According to r2SCAN, Co2Mn5S8 in Cm (remark: the magnetic order is undecided) has a largest site-resolved magnetic moment of 4.09 μB, a magnetisation μ<sub>0M</sub> of 0.26 T and a ferromagnetic stabilization energy relative to the lowest competing magnetic order of -175 meV per magnetic atom.
According to r2SCAN, cubic Mg<sub>2</sub>CoPd in Fm-3m, no. 225 has a net spin moment of 0.0 μB/atom.
According to r²SCAN+U, monoclinic FeInHf<sub>2</sub>O<sub>6</sub> in P2<sub>1</sub>/c, no. 14 has a formation energy of -2.9 eV/atom.
At the r²SCAN+U level, LiMnF3 in R3c shows a formation energy of -3.0 eV/atom.
According to HSE06+D3, monoclinic V<sub>2</sub>MoO<sub>8</sub> in P2<sub>1</sub>/m, no. 11 (remark: near a switch in D3) has a HSE06 bulk modulus of 59 GPa, an elastic shear modulus μ at the HSE06 level of 39 GPa and a HSE06 Young's modulus of 97 GPa.
According to r²SCAN+rVV10, BiRu2O5 in P21/m has a largest site-resolved magnetic moment of 0.40 μB, a magnetisation μ<sub>0M</sub> of 0.00 T and a ferromagnetic stabilization energy relative to the lowest competing magnetic order of -8 meV per magnetic atom.
At the r2SCAN level, orthorhombic MoB<sub>2</sub>O<sub>6</sub> in Pmn2<sub>1</sub>, no. 31 shows a formation energy of -2.3 eV/atom.
At the r2SCAN level, trigonal GeSi<sub>2</sub>N<sub>4</sub> in P-3m1, no. 164 shows a net spin moment of 0.0 μB/atom.
At the r²SCAN+U level, monoclinic CaFeO<sub>2</sub> in C2/m, no. 12 shows a calculated E<sub>g</sub>^dir of 2.54 eV.
At the r²SCAN+U level, monoclinic Fe<sub>7</sub>O<sub>11</sub> in C2/c, no. 15 shows an incompressibility of 200 GPa.
According to r2SCAN, cubic V<sub>3</sub>Fe<sub>4</sub>Ga (111) in Im-3m, no. 229 has a surface energy γ of 2.4 J/m2.
At the r²SCAN+U level, Ti2GeO5 in Pca21 shows a calculated energy gap of 1.9 eV.
At the derived from AFQMC on cohesion (with the RPA's size correction) level, tetragonal CsTlO<sub>2</sub> in I-42d, no. 122 shows an electron correlation contribution to the cohesive energy of 2.00 eV/atom.
Experiment gives Na2WO4 (cubic, Fd-3m) a formation enthalpy of -1546.8 kJ/mol (298 K). At the r²SCANh level, hexagonal disodium tungstate (Na<sub>2</sub>WO<sub>4</sub>) in P6<sub>3</sub>/mmc, no. 194 shows a formation energy of -2.3 eV/atom.
According to r²SCAN+DMFT on the frontier bands at 600 K, paramagnetic, monoclinic CaMoO<sub>3</sub> in P2<sub>1</sub>/m, no. 11 has a paramagnetic gap from DMFT on the frontier bands of 0.0 eV and a single-axis long-lived local moment of the paramagnetic phase with the frontier bands treated in DMFT of 0.4 μB.
At the r2SCAN level, monoclinic La<sub>4</sub>CuO<sub>7</sub> (20-1) in C2/m, no. 12 shows an ionisation energy of 3.9 eV.